tetragonal AuI (gold(I) iodide) (space group P4_2/ncm, tetragonal) by HSE06 -> calculated band gap E_g 3.5 eV